Calculated properties

CoIn<sub>5</sub>Yb (P4/mmm), neutral Yb vacancy, periodic cell with 28 atoms by GGA-PBEsol (remark: doubtful: the average over energy may be far from the value at the Fermi level itself, and can even change the other way) => density of states within about 0.4 eV of the Fermi level 1.238 states/eV per atom
Ga<sub>3</sub>LaNi (I-4m2) by HISS+SOC => calculated band gap 0.0 eV
BiCoCuSn (P3m1), (11-20)-oriented surface, 6.1 Å thick film by DFT-LDA => density of states within about 0.2 eV of the Fermi level 0.874 states/eV per atom
Cd<sub>3</sub>S<sub>5</sub>Zn<sub>2</sub>, film with its surfaces parallel to the (100) planes, ≈8-Å-thick layer, film plane {110} in the underlying cubic frame, outermost S exchanged for Se by sX-LDA => electron affinity 4.1 eV
Cu<sub>6</sub>GeSe<sub>8</sub>Ti (I-4m2), I atom occupying a Se lattice site (next to 3 Cu and 1 Ti), substituted fraction x = 1/16 by r²SCAN+SOC (remark: doubtful: it includes the strain energy of another functional's geometry) => substitution energy 0.0 eV
AsBiSb<sub>2</sub>Sc<sub>4</sub> (P2/m), neutral antisite As on the Bi sublattice, periodic cell with 32 atoms by r2SCAN meta-GGA => density of states within about 0.4 eV of the Fermi level 0.167 states/eV per atom
cubic BaO<sub>3</sub>Sn (Pm-3m), Ru atom occupying a Sn lattice site, substituted fraction x = 1/8 by mBEEF => net spin moment of the cell 2 μB, largest spin moment on one atom 1.424 μB
Ga<sub>2</sub>Se<sub>2</sub>Te (P1) by GGA-PBEsol => hole mass (harmonic mean over directions) 0.264 m_e, energy of mixing from Ga2Se3 and Ga2Te3 in the Cc structure 8.729 meV/atom